Computed values

compound	space group	case	theory	remark	result
TaBr5 + SiCl4 → TaBr4Cl + SiBrCl3 (gas-phase ligand exchange)	-	-	ωB97M-V//ωB97X-D3(BJ)	not checked against measurements	enthalpy of the singlet transition state relative to the separated reactants at 298 K 90.4 kJ/mol
cyclo[C(CHC)CCHCHCH] adsorbed on Al-terminated RuAl(100)	-	-	rev-vdW-DF2	-	shortest C–Al bond length between adsorbate and surface 1.94 Å; shortest C–Ru bond length between adsorbate and surface 2.23 Å; longest C–C bond in the adsorbed species 1.47 Å
rearranged amorphous Si3N4 with NH2 and NH groups	-	recoil ejection of H from the surface, kick along the outward normal to the H atom, which has 1 H-N bond to the surface and is outermost, 1.16 nm² cell at 0 K	r²SCAN molecular dynamics	not checked against measurements; a learned potential made the glass	critical recoil energy 5.58 eV; minimum recoil energy for ejection over the removal energy at frozen geometry 1.08
α-cristobalite SiO2(101) with 4.9 single silanols per nm²	-	C atom (in C4H12NSi; bonded to 3 H and C; one of 2 alike) of the adsorbed product of the step O-H* + SiH2(NEt2)2 → O-SiH2(NEt2)* + HNEt2, coverage 0.61 per nm²	r²SCAN ΔSCF on r²SCAN+rVV10 geometries	not checked against measurements; the product may have lower forms	core-level C 1s binding-energy shift (relative to C bonded to 3 H and C in gaseous SiH2(NEt2)2) 0.18 eV; initial-state part of the C 1s shift (relative to C bonded to 3 H and C in gaseous SiH2(NEt2)2) 0.71 eV; final-state (screening) part of the C 1s shift (relative to C bonded to 3 H and C in gaseous SiH2(NEt2)2) -0.53 eV
second intermediate in the aqueous cleavage of the Si-Si bond of SiF-Si under the dimer of a nine-atom cage cut from Si(100) and capped with H (a cluster model of silicon) by F⁻	-	3 further explicit waters, etchant at 1 mol/L, associative path; at this point: with the bond broken and a new group on the center	B3LYP-D4/C-PCM	-	Si(central)–Si(leaving) bond length 3.871 Å
N_O defect in amorphous InGaZnO4 with a low mass density of 5.53 g cm⁻³	-	at an O site originally bonded to Zn at 1.82 Å, Ga at 1.90 Å, In at 2.21 Å, In at 2.49 Å	HSE06 (relaxed in HSE06)	a learned potential made the glass; not checked against measurements, and a related check on crystals missed; one site in one model	effective two-electron correlation energy (U_eff) 0.56 eV
reaction TaBr5(g) + 3/2 Si3H8(g) → TaSi2(s) + 5/2 SiBr2(g) + 6 H2(g)	-	-	RPBE//rev-vdW-DF2	this method missed its lab check, putting depositions too far uphill	ΔEel for the reaction 1.73 eV; thermodynamic driving force as ΔG of reaction at 200 °C, each gas at 1 bar -1.93 eV; thermodynamic driving force as ΔG of reaction at 300 °C, each gas at 1 bar -2.61 eV; thermodynamic driving force as ΔG of reaction at 400 °C, each gas at 1 bar -3.30 eV
wurtzite GaN	P63mc	B on Ga's site next to a vacancy of Ga, charge -2, spin 1/2, about C1 symmetry, nucleus: Ga with 4 N at 1.93 to 2.00 Å, 2.0 Å from the atom with the most spin	r²SCAN on HSE06 geometries	the isotropic part lacks core polarization; in a test radical the isotropic part was over 25% off the all-electron value	Fermi contact term for ⁶⁹Ga -98.1 MHz; ⁶⁹Ga anisotropic hyperfine parameter b (A∥ = a + 2b) -3.27 MHz
an O vacancy with added NH near the interface of amorphous HfO2 on amorphous InGa3Zn2O8	-	0.2 Å into the amorphous HfO2 from interface 1	HISS	one site in one model; includes a wider rearrangement of the stack; a lower structure may be missing; the passivant doesn't stay bonded at the defect; not checked against measurements	reaction energy of passivation referenced to N2 and H2 molecules (exothermic < 0), Fermi level at amorphous InGa3Zn2O8 mid-gap -1.32 eV; passivation reaction energy using NH3 as the source and giving off H2 (negative for exothermic), with EF at mid-gap of amorphous InGa3Zn2O8 -0.09 eV
Σ97 (5 5 12)[1-10] symmetric tilt grain boundary in bcc Ta	-	-	r²SCAN	this method missed its lab check; may depend on the cell's size	γGB 0.918 J m-2; grain boundary excess volume per unit area 0.18 Å
reaction H2* + Cl* → HCl* + H* on Si/Ti-terminated C54-TiSi2(131) (axes a < b < c)	-	-	rev-vdW-DF2	this method missed its lab check; freeing the products takes more than this barrier; a reactant or product has no intact minimum	reaction barrier referenced to the separately adsorbed reactants 1.54 eV
bare Rh(111) slab	-	surface Rh atom (bonded to 9 Rh, and to Br of the adsorbate; level with the adsorbate-free surface's top heavy atom; one of 3 alike) beside reacted HBr (split into Br (on Rh) and H (on Rh)), coverage 1.01 per nm²	PBEsol ΔSCF on r²SCAN+rVV10 geometries	other products may be lower	Rh 3d5/2 binding energy (referenced to the Fermi level, calibrated to one measured line) 306.88 eV; Rh 3d5/2 binding energy shift relative to the substrate peak -0.34 eV
initially bare AlN(10-10), after adsorbing 2.2 HF per nm²	-	reaction HF(g) → HF(surface, split or whole), 0.93 nm² cell	rev-vdW-DF2//r²SCAN+rVV10	not checked against measurements	mean energy change of the reaction on going from zero to this coverage -3.65 eV; mean ΔE_rxn from 1.1 nm⁻² up to this coverage -3.88 eV
isolated slab with 3 metal-atom layers built from bulk P42/nmc Hf0.5Zr0.5O2 in the (100) orientation	-	indexed on a 3.6 × 3.6 × 5.2 Å cell, Hf and Zr in alternate planes, bare	r²SCAN+rVV10	not checked against measurements	parent-crystal ΔE vs. bulk monoclinic (P21/c) 94.5 meV per cation
In-Ga-Zn oxide (amorphous, 1:2:1 metal atomic ratio)	-	O vacancy (charge +1; the missing O was bonded to 1 In and 2 Ga; nearest metals Ga at 1.7 Å, In at 2.0 Å, Ga at 2.4 Å, Zn at 2.7 Å and Ga at 3.6 Å)	r²SCAN	not checked against measurements; a learned potential made the glass; this form is never the stable one in HSE06	standard deviation of the complete electron paramagnetic resonance line shape from hyperfine coupling to indium, gallium and hydrogen nuclei 137.9 mT; rms width of the whole ESR spectrum from In, Ga and H hyperfine coupling with the dominant nucleus omitted 60.7 mT; normalized participation ratio of the spin density (~170-atom cell) 0.051
Al(C2H5)2(acac) adsorbed on Al/Rh-terminated RhAl(110)	-	acac: acetylacetonate	rev-vdW-DF2	this method missed its lab check on binding energies	Gibbs free energy change on adsorption (harmonic) at 200 °C and 10 Pa -0.03 eV; Gibbs free energy change on adsorption (harmonic) at 300 °C and 10 Pa 0.33 eV; Gibbs free energy change on adsorption (harmonic) at 400 °C and 10 Pa 0.67 eV
freestanding (101)-oriented rutile SnO2 (P42/mnm) film 6 cation layers thick	-	with 1 × (O replaced by 2 Cl) on each face per 27 Å² cell	r²SCAN+rVV10	the same calculation in HSE06 missed its lab check; the k-mesh can miss a band edge	IP (bulk VBM, average of both sides) 8.46 eV
Ga(CH3)3 + Si2H6 → Ga(SiH3)(CH3)2 + SiH3CH3 (silylation, gas phase)	-	-	transition-state theory with Eckart tunneling on PBE0-D3(BJ)//ωB97X-D3(BJ)	not checked against measurements	log10(k∞/cm³ molecule⁻¹ s⁻¹) at 100 °C -32.5; log10(k∞/cm³ molecule⁻¹ s⁻¹) at 200 °C -28.8; log10(k∞/cm³ molecule⁻¹ s⁻¹) at 300 °C -26.3; log10(k∞/cm³ molecule⁻¹ s⁻¹) at 400 °C -24.5
thiophene adsorbed on Si(100)-(2×1), with one Cl on each dimer atom	-	coverage 0.85 per nm², intact	r²SCAN+rVV10	-	nearest nonbonded approach of adsorbate S to surface Cl 3.71 Å
cation-deficient wurtzite Zn0.67Mg0.33O with 6.25% of cation sites vacant to compensate Y on 12.5% of cation sites	-	stress-free, one quasi-random Zn23Mg16Y6O48 cell, single domain	HSE	the same calculation in r2SCAN+rVV10 missed its lab check; uncertain, as one strain is very soft	piezoelectric charge coefficient (d33) 22.7 pm/V; piezoelectric charge coefficient (d31) -9.1 pm/V; piezoelectric charge coefficient (d15) -9.9 pm/V
wurtzite AlN alloyed with Sr and Ti at 8.33% and 8.33% of the cation sites, respectively	-	stress-free, one quasi-random Al40Sr4Ti4N48 cell, single domain	DFT-LDA	not checked against measurements	C11 316 GPa; C12 140 GPa; C13 118 GPa; C33 289 GPa; C44 93 GPa
polar orthorhombic (Pca21) Hf0.5Zr0.5O2	-	(111) film at -1% biaxial strain, one quasi-random Hf16Zr16O64 cell	r²SCAN+rVV10	-	mass density 8.369 g cm⁻³; effective polar optical phonon frequency 318 cm^-1
monoclinic hafnium(IV) oxide	-	N in an interstitial position, charge 0, spin 1/2, about C1 symmetry, nucleus: O with 3 Hf at 2.04 to 2.10 Å, 3.7 Å from the atom with the most spin	PBEsol on HSE06 geometries	-	isotropic part of the ¹⁷O hyperfine tensor -1.85 MHz; axial component of the ¹⁷O hyperfine tensor, (A∥ − A_iso)/2 -1.58 MHz; ¹⁷O quadrupole coupling constant -0.83 MHz; ∫(ρ↑ − ρ↓) dV over the atom's Voronoi cell 0.009 electrons
the gas-phase reaction MoCl5 + Si(NH2)(OSiH3)3 → Mo(NH2)Cl4 + SiCl(OSiH3)3	-	second reactant: a molecular model of an amino group on oxide; surface modeled: silicon oxynitride	ωB97X-D3(BJ)	-	Mo-N bond length in the first product (bond formed by the reaction) 1.86 Å; Mayer bond order between the newly bonded Mo and N atoms in the first product 1.41; Hirshfeld stockholder charge on the first product's molybdenum atom 0.70 e; newly formed Si–Cl bond distance in product 2 2.06 Å; Mayer bond order (MBO) of the newly formed Si–Cl bond in the second product 1.12; Hirshfeld net atomic charge on the silicon atom at the site of reaction in the second product 0.57 e